First-principles data

[LAK + Boltzmann transport with a constant mean free path] CaBe2Ge2-type SrPd2Sb2, DFT-r2SCAN optimised crystal structure (remark: the same calculation in r2SCAN missed its lab check; so anisotropic that a polycrystal's value can lie far from the mean): low-field Hall coefficient R0 for H ∥ a at T = 295 K = 2.34 ×10⁻¹⁰ m³/C, low-field ordinary RH (295 K, H ∥ c) = -2.10 ×10⁻¹⁰ m³/C, direction-averaged ordinary low-field Hall coefficient RH at 295 K (negative for electrons) = 0.863 ×10⁻¹⁰ m³/C
[PBE0-D3(BJ)//ωB97X-D3(BJ)] gas-phase dissociative ionization e⁻ + SiF3(StBu) → SiF2(StBu) + F⁺ + 2 e⁻ (remark: not checked against measurements): Eth (thermochemical, 0 K) = 24.02 eV
[DFT (LDA)] Ce-doped polar orthorhombic HfO2 (Pca2₁) with Ce on 6.25% of cation sites, (111) layer strained biaxially by +2%, random alloy modelled by a single Hf30Ce2O64 SQS, no domain walls, long axis as 1 and polarization direction as 3, fluorite taken as the nonpolar reference (remark: not checked against measurements): substrate-clamped piezoelectric constant d33,f in the out-of-plane direction = -0.89 pm/V
[PBE0-D3(BJ)//ωB97X-D3(BJ)] the gas-phase dissociation WF6(NMe3) → WF6 + NMe3 (remark: not checked against measurements): bond cleavage energy at 0 K = 0.40 eV
[DFT-HSE06] one F atom replacing one O atom in amorphous In-Ga oxide (In:Ga atomic ratio 1:2), at an O site with original Ga–O bond lengths of 1.88, 1.91 and 1.95 Å (remark: a learned potential made the glass; not checked against measurements; one site in one model): (1+/1-) charge transition level below the CBM = -0.81 eV
[r2SCAN+rVV10] α-cristobalite SiO2(101) with 4.9 NH2 per nm², reaction N-H* + Zr(NMe2)4 → N-Zr(NMe2)3* + HNMe2 (first ligand exchange), 1.63 nm² cell (remark: not checked against measurements; the surface is metastable, as it has a lower form): pre-reaction adsorption energy, negative when bound = -0.98 eV, E(separated products) − E(separated reactants) = -0.39 eV, E(separated products, best site found) − E(separated reactants) = -0.80 eV, reaction energy ΔE, separated reactants → adsorbed products (before desorption) = -1.43 eV, product desorption energy = 1.04 eV
[LAK on r2SCAN geometries] amorphous In-Ga oxide (In:Ga = 1:5), 12 In atoms, defect-free, quenched sample 1 (remark: such values missed their lab check, which had only other elements; a learned potential made the glass): mean absolute ¹¹⁵In quadrupolar coupling constant C_Q over all sites = 239 MHz, ¹¹⁵In QCC C_Q (mean magnitude over the 6 atoms with an oxygen coordination number of 5) = 258 MHz, ¹¹⁵In QCC C_Q (mean magnitude over the 6 atoms with an oxygen coordination number of 6) = 220 MHz
[RPBE//rev-vdW-DF2] reaction cyclo[CH2CH2CH2CHCHCH]* → chd* + H* on Si-terminated C49-TiSi2(021) (axes a < c < b), chd: 1,3-cyclohexadiene (remark: the surface itself rearranges): Ea from the adsorbed reactant = 0.91 eV
[transition-state theory on RPBE//r2SCAN+rVV10] pristine Rh(111) surface, reaction TiCl3* → TiCl2* + Cl* (further dissociation; following TiCl4 → TiCl3* + Cl*; the grafted Ti is bonded to three Rh of the surface), 0.99 nm² surface cell (remark: not checked against measurements; its electronic state is in doubt; r2SCAN+rVV10's magnetism here may be an artefact): decadic logarithm of the kinetic constant for passing over the barrier, k in s⁻¹, at 100 °C = 6.2, decadic logarithm of the kinetic constant for passing over the barrier, k in s⁻¹, at 200 °C = 7.4, decadic logarithm of the kinetic constant for passing over the barrier, k in s⁻¹, at 300 °C = 8.3, decadic logarithm of the kinetic constant for passing over the barrier, k in s⁻¹, at 400 °C = 8.8
[r2SCAN with semicore states] amorphous InGaZnO4, O atom (bonded to 1 In, 1 Ga and 2 Zn at 1.93 to 2.15 Å), defect-free quenched configuration #3 (remark: such values missed their lab check; a learned potential made the glass): ¹⁷O quadrupole coupling C_Q (eQV_zz/h) = 2.67 MHz
[RPBE] NH2 adsorbed on bare Ir(111), coverage 0.98 per nm², intact: shortest N_ads–Ir_surf bond distance = 2.11 Å
[r2SCAN+rVV10] bare α-Al2O3(0001), C atom (bonded to 3 H and Al, and to Al of the surface; one of 2 alike) of intact adsorbed AlMe2Cl, coverage 0.73 per nm²: smallest bonded C–H distance = 1.09 Å, length of the longest carbon–hydrogen bond = 1.11 Å, bonded C–Al distance = 2.22 Å, length of the C-Al bond to the substrate = 2.11 Å, perpendicular height above the outermost heavy atom of the adsorbate-free substrate = 2.3 Å
[r2SCAN+rVV10] unsupported (001) thin film of β-phase (C2/m) Ga2O3 with a thickness of 6 cation layers, Miller indices referred to a 12.2 × 3.0 × 5.8 Å cell, 2×1 surface cell, 4 H2O adsorbed per 37 Å² cell on each surface (remark: not checked against measurements): average cation Bader charge in cation layer 1 from the surface (averaged over both surfaces) = 1.95 e, average cation Bader charge in cation layer 2 from the surface (averaged over both surfaces) = 1.96 e, average cation Bader charge in cation layer 3 from the surface (averaged over both surfaces) = 1.95 e
[r2SCAN+rVV10] hydrogenated amorphous silicon carbide (SiC:H) with 42% H (modelled as Si40C44H60), reaction Si-Si + NH3 → Si-NH2 + H-Si of one molecule with one Si-Si bond, at one 2.33 Å bond picked as typical, with the attacked Si bonded to 1 H, 1 C and 2 Si, and the leaving Si to 3 C and 1 Si at angles of 99°, 103° and 114° to the bond, at the transition state (remark: the glass is a bond-switching model): Bader charge on the attacked Si atom = 1.84 e, AIM charge on the departing silicon atom = 1.95 e, q_Bader(N of the molecule) = -1.48 e, net Bader charge on the transferring H = 0.07 e
[RPBE//rev-vdW-DF2] the reaction CNH* → CN* + H* on N/Ti-terminated TiN(100): Ea from the adsorbed reactant = 0.51 eV
[harmonic transition-state theory on RPBE//rev-vdW-DF2] the reaction Ru(Cp)* + H* → Ru* + CpH* on Ru(10-11) (remark: the path may rise further; only an estimate, as no saddle converged): log10 of the forward rate constant in site⁻¹ s⁻¹ at 200 °C and unit coverages = -17.8, log10 of the forward rate constant in site⁻¹ s⁻¹ at 300 °C and unit coverages = -12.7, log10 of the forward rate constant in site⁻¹ s⁻¹ at 400 °C and unit coverages = -9.1, 300 °C reverse rate constant per site at unit coverages, log10(k/s⁻¹) = -1.5